Simulation summary

Sr₂MgBiSb (Cmc2₁) / r2SCAN+rVV10 / Sr RMS displacement per axis at 0 K 0.048 Å / Mg RMS displacement per axis at 0 K 0.062 Å / Bi RMS displacement per axis at 0 K 0.036 Å / Sb RMS displacement per axis at 0 K 0.043 Å
ErNiSi3 (Cmmm) / DFT (r2SCAN) / Er RMS displacement per axis at 0 K 0.031 Å / Ni RMS displacement per axis at 0 K 0.039 Å / Si RMS displacement per axis at 0 K 0.050 Å
NaAsS2 (P21/c) / DFT (r2SCAN) / Na RMS displacement per axis at 0 K 0.076 Å / As RMS displacement per axis at 0 K 0.049 Å / S RMS displacement per axis at 0 K 0.060 Å
Ba₂Si (Pnma) / DFT (r2SCAN) / Ba RMS displacement per axis at 0 K 0.047 Å / Si RMS displacement per axis at 0 K 0.064 Å
thiospinel CuIr₂S₄ (Fd3̄m) / DFT (r2SCAN) / Cu RMS displacement per axis at 0 K 0.047 Å / Ir RMS displacement per axis at 0 K 0.029 Å / S RMS displacement per axis at 0 K 0.044 Å
K-dawsonite (KAl(CO₃)(OH)₂) / DFT (r2SCAN) / K RMS displacement per axis at 0 K 0.063 Å / Al RMS displacement per axis at 0 K 0.048 Å / H RMS displacement per axis at 0 K 0.128 Å / C RMS displacement per axis at 0 K 0.054 Å / O RMS displacement per axis at 0 K 0.062 Å
GaSnAsO₆ (P3̄1c) / DFT (r2SCAN) / Ga RMS displacement per axis at 0 K 0.035 Å / Sn RMS displacement per axis at 0 K 0.029 Å / As RMS displacement per axis at 0 K 0.030 Å / O RMS displacement per axis at 0 K 0.050 Å
BaSrMg₂F₈ (I4̄) / DFT (r2SCAN) / Ba RMS displacement per axis at 0 K 0.039 Å / Sr RMS displacement per axis at 0 K 0.042 Å / Mg RMS displacement per axis at 0 K 0.057 Å / F RMS displacement per axis at 0 K 0.072 Å